the vapor-phase conversion of Al(CH3)2Cl to Al((CH3)3CNH)(CH3)Cl by protonolysis with (CH3)3CNH2 (byproduct CH4) was studied in ωB97M-V//ωB97X-D3(BJ), where its 298 K reaction enthalpy equals -93.5 kJ/mol, its reaction free energy ΔG at 100 °C and 1 bar equals -76.4 kJ/mol, its reaction free energy ΔG at 200 °C and 1 bar equals -71.4 kJ/mol, its reaction free energy ΔG at 300 °C and 1 bar equals -66.3 kJ/mol and its reaction free energy ΔG at 400 °C and 1 bar equals -61.1 kJ/mol.
A Si atom (bonded to 3 O at 1.62 to 1.63 Å and 1 Si at 2.60 Å; 1.3 Å from the defect's centre; 3.5 Å into the amorphous SiO2 from the interface) at an O vacancy (charge 0; 3.4 Å into the amorphous SiO2 from the interface) in a stack of monoclinic HfO2(001) film on an amorphous SiO2 substrate was studied in PBEsol ΔSCF on HSE06 geometries (remark: atoms' shifts narrowly missed their lab check; one small model of the interface; the frozen core made Si's shifts 12% too large in test molecules), where its Si 2p CLS vs. the same atom with the defect absent equals -0.58 eV, its Si 2p initial-state shift referenced to the same atom without the defect equals 0.00 eV and its core-hole screening contribution to the Si 2p shift with respect to the same atom in the absence of the defect equals -0.58 eV.
S on C's site next to a vacancy of C in 4H-SiC in P63mc (4H polytype, charge +1, spin 1/2, on the hexagonal site of C and the quasi-cubic site of C, about Cs symmetry, nucleus: S with 4 Si at 2.15 to 2.44 Å, part of the defect, 3.48 Å from the atom with the most spin) was studied in HSE06 (remark: the isotropic part lacks core polarization), where its ³³S Fermi contact hyperfine coupling equals -7.70 MHz and its dipolar part T of the ³³S hyperfine tensor (A∥ = A_iso + 2T) equals -0.35 MHz.
A Ga atom (with a share of the trapped electrons; neighbours O at 1.87, 1.87 and 1.89 Å; nearest metal Ga at 2.64 Å; 1.59 Å from the defect) at an O vacancy (charge 0; the missing O was bonded to 1 In and 2 Ga; nearest metals Ga at 1.6 Å, Ga at 1.6 Å, In at 2.3 Å, Ga at 3.5 Å and Ga at 3.8 Å) in a-In–Ga–Zn–O with cation ratio In:Ga:Zn = 2:3:1 was studied in HSE06 ΔSCF on r²SCAN geometries (remark: not checked against measurements; a learned potential made the glass), where its core-electron binding energy shift ΔCEBE of Ga 2p from the Ga mean in the defect-free film equals -0.38 eV.
The reaction Si-O + HCl → Si-Cl + H-O of one molecule with one Si-O bond in amorphous SiO_x (x = 1.75) in a supercell of composition Si40O70 (one reaction site chosen for its low-lying saddle point, scissile bond 1.65 Å, target Si with a first shell of 3 O and 1 Si, leaving O shared by 2 Si at an angle of 146°) was studied in transition-state theory on r²SCAN+rVV10 (remark: not checked against measurements; the glass is a bond-switching model; rough, as the saddle's unstable mode wasn't resolved; no tunnelling or back reaction), where its base-10 logarithm of the ZPE-inclusive rate prefactor in s⁻¹ at 25 °C equals 11.9, its log₁₀ of the elementary-step rate constant in s⁻¹ once the molecule has reached the bond, at 400 °C equals 2.1, its base-10 logarithm of the per-bond reaction rate in s⁻¹ under equilibrium with the gas phase (p = 1 bar, T = 400 °C) equals -1.1, its base-10 logarithm of the ZPE-inclusive rate prefactor in s⁻¹ at 400 °C equals 11.7, its log₁₀ of the elementary-step rate constant in s⁻¹ once the molecule has reached the bond, at 900 °C equals 6.1 and its base-10 logarithm of the per-bond reaction rate in s⁻¹ under equilibrium with the gas phase (p = 1 bar, T = 900 °C) equals 1.7.
K migration by the vacancy mechanism in Mo3Al in Pm-3n (on Mo's site, paired with a vacancy of Mo) was studied in r2SCAN (remark: this method missed its lab check), where its activation energy of diffusion at a fixed vacancy concentration equals 2.08 eV.
Within r²SCAN+rVV10//rev-vdW-DF2, CH3CCHC(CH2)O surface species on a Ni2Al3(10-11) slab with aluminum termination (remark: the same calculation in rev-vdW-DF2 missed its lab check) is found to have an E_f [CH4(g)/H2O(g)/H2(g) reference] of 3.78 eV.
A C atom (bonded to 2 H, N and C) of intact adsorbed BuNH2 on hydroxylated monoclinic ZrO2(-111), with 4.5 bridging OH per nm² (coverage 0.75 per nm²) was studied in r²SCAN+rVV10 (remark: a bond of the surface opens), where its minimum C–H bond length equals 1.09 Å, its longest C–H bond length equals 1.10 Å, its bond length d(C-N) equals 1.48 Å, its length of the C–C bond equals 1.52 Å and its height h above the top non-H atom of the adsorbate-free slab equals 1.9 Å.
An O atom (bonded to 3 In; 3.15 Å from the defect) at an O vacancy (charge +2; the missing O was bonded to 2 In, 1 Ga and 1 Zn; nearest metals In at 2.3 Å, In at 2.5 Å, Ga at 2.5 Å, Zn at 2.5 Å and In at 3.3 Å) in a-In–Ga–Zn–O with cation ratio In:Ga:Zn = 1:2:1 was studied in HSE06 on r²SCAN geometries (remark: such values missed their lab check; a learned potential made the glass), where its ¹⁷O quadrupolar coupling constant C_Q equals 5.29 MHz.
Within HISS, Zn on Y's site in cubic Y2O3 in Ia-3 (on the Y site with 6 O neighbours at a mean 2.28 Å, net spin 3 μB at charge +2 and 2 μB at charge +1, in a metastable form at charge +1) (remark: the same atoms are lower as another defect; the spin is unsure; the host also self-traps holes; such barriers missed their lab check, and real ones can be far lower) is found to have a classical hole-capture energy barrier from the crossing of the configuration-coordinate curves, initial charge +1 of 0.02 eV and a nonradiative hole capture barrier in the Marcus approximation, charge state +1 before capture of 0.02 eV.
Within LAK on r²SCAN geometries, an O atom (bonded to 2 In, 1 Ga and 1 Zn; 4.00 Å from the defect) at an O vacancy with one H 2.2 Å away (charge -1; as H on metal; the missing O was bonded to 1 In and 2 Ga; the metals nearest to the vacant site are Ga at 1.0 Å, Ga at 1.8 Å, In at 2.7 Å, In at 3.0 Å and Zn at 3.4 Å) in a-In–Ga–Zn–O with cation ratio In:Ga:Zn = 2:1:1 (remark: such values missed their lab check; a learned potential made the glass; metals trap two of the electrons, and in HSE06 such forms are almost never as stable as charge +1) is found to have a ¹⁷O quadrupolar coupling constant C_Q of -1.10 MHz.
one Au adatom at the A step of Zn(0001), the step with a square microfacet was studied in transition-state theory on PBEsol with r²SCAN+rVV10's prefactor (remark: the same calculation in r2SCAN+rVV10 missed its lab check on barriers; probably depends on the cell's size; the prefactor is assumed, and may be tenfold off; only a scale, as the barrier is under 3 kT), where its Γ_ex per path for step descent at 25 °C equals 6.6e+11 s⁻¹, its Γ_ex per path for step descent at 100 °C equals 7.6e+11 s⁻¹, its Γ_ex per path for step descent at 250 °C equals 8.8e+11 s⁻¹ and its Γ_ex per path for step descent at 400 °C equals 9.6e+11 s⁻¹.
gaseous SiF3(OH) (name: trifluoro(hydroxy)silane) was studied in binary-encounter-Bethe (BEB) theory on G0W0 levels//ωB97X-D3(BJ) (remark: not checked against measurements), where its energy of the electron-impact ionisation cross-section maximum equals 111 eV.
An O atom (bonded to 1 In, 1 Ga and 2 Zn at 1.93 to 2.25 Å) in a-In–Ga–Zn–O with cation ratio In:Ga:Zn = 5:1:6 (pristine, quenched model 6) was studied in HSE06 on r²SCAN geometries (remark: such values missed their lab check; a learned potential made the glass), where its ¹⁷O quadrupolar coupling constant C_Q equals -1.56 MHz.
Ag in Fm-3m (in tension along [111], other stresses relaxed) was studied in RPBE (remark: past the first instability in r2SCAN), where its true tensile stress σ at ε = 10% equals 6.93 GPa, its true tensile stress σ at ε = 12.5% equals 7.86 GPa, its true tensile stress σ at ε = 15% equals 8.49 GPa, its true tensile stress σ at ε = 17.5% equals 8.83 GPa, its true tensile stress σ at ε = 20% equals 8.94 GPa and its true tensile stress σ at ε = 22.5% equals 8.70 GPa.
Within LC-ωPBE-D3(BJ)/SMD//B3LYP-D4 with no outer waters, the aqueous conversion of [CeF2(H2O)7]²⁺ (tricapped trigonal prismatic, singlet) to [CeF2(H2O)6]²⁺ (dodecahedral, singlet) (balanced by liquid water) (remark: not checked against measurements) is found to have a standard Gibbs energy change (ΔG°, 25 °C) of -28.4 kJ/mol.
a shorted thin-film capacitor of wurtzite-structured Al0.67Sc0.33N(0001) with Ti-terminated TiN(111) as top and bottom electrodes (8 cation planes thick, ordered alloy with zigzag chains of the rarer cation, rock-salt TiN strained to fit the film, single domain, with 1/3 F added for each outermost cation at its top interface, polarized toward the top interface, at the interface that the polarization points away from) was studied in r²SCAN+rVV10 (remark: not checked against measurements; the electrode is strained by up to 5.6%), where its number of contacts per unit area between film Sc and electrode Ti atoms equals 14.5 per nm², its minimum d(Sc–Ti) across the interface (film Sc, electrode Ti) equals 2.69 Å and its mean interfacial bond length between film Sc and electrode Ti equals 3.17 Å.
Within HSE06, the point defect Ce_Si in α-trisilicon tetranitride (6c Wyckoff site, 4 N neighbors, mean distance 1.74 Å) (remark: a further charge may be stable; not checked against measurements) is found to have a lowest stable charge state q of -2 e.
the reaction H2O* + O* → 2 OH* on Al/Co-terminated CoAl(110) precovered with 13.2 O per nm² (0.91 nm² surface supercell) was studied in optB88-vdW//rev-vdW-DF2 (remark: not checked against measurements; the surface itself rearranges; the layer rearranges into a higher form than its reference, and a lower one may exist; an adsorbed state may be short-lived; may include a further rebuilding of the surface), where its energy change of the surface reaction, each species adsorbed on its own equals -2.37 eV.
An O atom (neighbours Ga at 1.87 Å (which has 4 O), Zn at 1.88 Å (3 O), In at 2.07 Å (5 O); 3.83 Å from the defect) at an O vacancy (charge 0; the missing O was bonded to 2 In, 1 Ga and 1 Zn; nearest metals In at 1.8 Å, Zn at 1.9 Å, In at 2.3 Å, Zn at 3.2 Å and Ga at 3.2 Å) in a-In–Ga–Zn–O with cation ratio In:Ga:Zn = 1:3:2 was studied in r²SCAN ΔSCF (remark: not checked against measurements; a learned potential made the glass; includes a lasting rearrangement of the glass), where its core-electron binding energy shift ΔCEBE of O 1s from the O mean in the defect-free film equals -0.36 eV.
Within HSE06 ΔSCF on r²SCAN+rVV10 geometries, a surface O atom (bonded to H and Si, and to B of the adsorbate; level with the adsorbate-free surface's top heavy atom) beside intact adsorbed BCl3 on (OH + H)/Si0.5Ge0.5(100) (Si–OH and Ge–H on each dimer, alternate sides of the row) (areal coverage of 0.82 per square nanometer) (remark: its lab check passed, but had no case like this; one random arrangement of the alloy) is found to have an E_B(O 1s) (adsorbate-free surface E_vac = 0, calibrated to one experimental line) of 538.71 eV.
Within RPBE at r²SCAN's lattice, the C_Al-Cl_O complex in α-aluminium oxide (charge 0, C1 symmetry, local vibrational mode: the 2nd highest of 2, an asymmetric O-C-O stretch) (remark: its lab check passed, but had no case like this) is found to have a mode frequency (harmonic) of 939 cm^-1.
Within r²SCAN+rVV10//rev-vdW-DF2, the elementary step CHCHCHC* → CHCHCC* + H* on the Al/Cu-terminated η2-CuAl(001) surface, with cell axes ordered b < c < a (remark: not checked against measurements) is found to have an energy change of the surface reaction, each species adsorbed on its own of 0.81 eV.
The complex of two tungsten atoms replacing two copper atoms in copper in Fm-3m, No. 225 (108-site cell, d_pair = 3.64 Å, site-to-site distance 3.57 Å, 4 host neighbors in common) was studied in RPBE on rescaled r²SCAN geometries (remark: the same calculation in r2SCAN missed its lab check on indium's pairs in Cu and Ag; the interaction reaches far, so further shells and periodic images may matter), where its pair binding energy (positive when binding is favorable) equals 0.143 eV.